the reaction N2O* → N2* + O* on Mo(110) precovered with 8.9 Cl per nm², 1.12 nm² cell / harmonic transition-state theory on r²SCAN+rVV10//rev-vdW-DF2 (remark: the same calculation in rev-vdW-DF2 missed its lab check on clean surfaces' barriers; the layer rearranges into a higher form than its reference, and a lower one may exist; an adsorbed state may be short-lived; the barrier may be far too high, as the path may not begin at the reactant's lowest pose) / log10(kf/s⁻¹) at 200 °C 8.3 / log10(kf/s⁻¹) at 300 °C 9.1 / log10(kf/s⁻¹) at 400 °C 9.7
reaction Ru(CH2CHCHCH2)(PhEt)* + O* → Ru(CH2CHCCH2)(PhEt)* + OH* on Ru(10-15) precovered with 5.9 O per nm², 1.69 nm² cell, PhEt: ethylbenzene / harmonic transition-state theory on r²SCAN+rVV10//rev-vdW-DF2 (remark: the same calculation in rev-vdW-DF2 missed its lab check on clean surfaces' barriers; the layer rearranges into a higher form than its reference, and a lower one may exist; the search may have missed a lower arrangement of the layer; may be too fast, as any rise to the separated fragments isn't counted) / lg(kf/s⁻¹) at 200 °C, site-normalised, unit coverages -4.0 / lg(kf/s⁻¹) at 300 °C, site-normalised, unit coverages -1.0 / lg(kf/s⁻¹) at 400 °C, site-normalised, unit coverages 1.1
conversion of adsorbed NH3 to adsorbed NH2 plus adsorbed hydrogen on Ir(111) covered beforehand by 1.9 hfac per nm², 1.61 nm² cell, hfac: hexafluoroacetylacetonate / harmonic transition-state theory on rev-vdW-DF2 (remark: this method missed its lab check on clean surfaces' barriers) / log10(kf/s⁻¹) at 200 °C -1.5 / log10(kf/s⁻¹) at 300 °C 1.1 / log10(kf/s⁻¹) at 400 °C 2.9
bond scission of adsorbed CH3C(O)CHC(CH2)O that gives CH2C(O)CHC(CH2)O* and H* on rhodium (100) / harmonic transition-state theory on RPBE//rev-vdW-DF2 / log10(kf/s⁻¹) at 200 °C 10.1 / log10(kf/s⁻¹) at 300 °C 10.6 / log10(kf/s⁻¹) at 400 °C 10.9 / log10 of the site-normalized backward rate constant in s⁻¹ at unit coverages, 300 °C 7.1
dissociation of Co(CH2CHCH2)(CO)3* into Co(CO)3* and CH2CHCH2* on the Si-terminated CoSi2(111) slab precovered by CH3 at 5.4 per nm², simulation cell of 1.49 nm² in the surface plane / harmonic transition-state theory on RPBE//rev-vdW-DF2 (remark: the surface itself rearranges; the barrier may be far too high, as the path may not begin at the reactant's lowest pose; a lower path may have been missed; may be too fast, as any rise to the separated fragments isn't counted; the reactant is unbound in this method, so this means little) / log10(kf/s⁻¹) at 200 °C 1.8 / log10(kf/s⁻¹) at 300 °C 4.3 / log10(kf/s⁻¹) at 400 °C 6.1
CHOH* → HCO* + H* on Si/Ti-terminated Ti5Si3(0001) / harmonic transition-state theory on optB88-vdW//rev-vdW-DF2 (remark: the same calculation in rev-vdW-DF2 missed its lab check on barriers; the program warned about an electronic state) / log10(kf/s⁻¹) at 200 °C 8.4 / log10(kf/s⁻¹) at 300 °C 9.3 / log10(kf/s⁻¹) at 400 °C 9.9 / log10 of the site-normalized backward rate constant in s⁻¹ at unit coverages, 300 °C -11.7
reaction Ru(acac)2(CO)2* → Ru(acac)(CO)2* + acac* on Al-terminated RuAl(100) precovered with 1.9 acac per nm², 1.61 nm² cell, acac: acetylacetonate / harmonic transition-state theory on rev-vdW-DF2 (remark: this method missed its lab check on clean surfaces' barriers; an adsorbed state may be short-lived; the barrier may be far too high, as the path may not begin at the reactant's lowest pose; may be too fast, as any rise to the separated fragments isn't counted) / log10(kf/s⁻¹) at 200 °C -2.3 / log10(kf/s⁻¹) at 300 °C 0.5 / log10(kf/s⁻¹) at 400 °C 2.5
CH3CCH2* → CH3CCH* + H* on the Al-terminated NiAl(100) surface / harmonic transition-state theory on RPBE//rev-vdW-DF2 / log10(kf/s⁻¹) at 200 °C 7.9 / log10(kf/s⁻¹) at 300 °C 8.8 / log10(kf/s⁻¹) at 400 °C 9.4 / log10 of the site-normalized backward rate constant in s⁻¹ at unit coverages, 300 °C 5.2
the reaction Al(N(CH3)2)2Cl* → Al(N(CH3)2)2* + Cl* on Al/Cu-terminated θ-CuAl2(101) / harmonic transition-state theory on rev-vdW-DF2 (remark: this method missed its lab check on barriers) / log10(kf/s⁻¹) at 200 °C 7.7 / log10(kf/s⁻¹) at 300 °C 8.8 / log10(kf/s⁻¹) at 400 °C 9.7 / log10 of the site-normalized backward rate constant in s⁻¹ at unit coverages, 300 °C 12.3 / log10 of the reaction probability per incident gas molecule at 300 °C 0.0
the reaction TaI5* → TaI4* + I* on Al-terminated Al3Ta(110) precovered with 3.6 CH3CH(CH2)CH3 per nm², 1.4 nm² cell / harmonic transition-state theory on RPBE//rev-vdW-DF2 (remark: the layer rearranges into a higher form than its reference, and a lower one may exist; may be too fast, as any rise to the separated fragments isn't counted; the reactant is unbound in this method, so this means little) / log10(kf/s⁻¹) at 200 °C 11.3 / log10(kf/s⁻¹) at 300 °C 11.6 / log10(kf/s⁻¹) at 400 °C 11.7
the reaction CH3CH* → CH3C* + H* on Ni/Si-terminated NiSi(010) (axes b < a < c) / harmonic transition-state theory on RPBE//rev-vdW-DF2 / log10(kf/s⁻¹) at 200 °C 4.8 / log10(kf/s⁻¹) at 300 °C 6.3 / log10(kf/s⁻¹) at 400 °C 7.3 / log10 of the site-normalized backward rate constant in s⁻¹ at unit coverages, 300 °C 7.9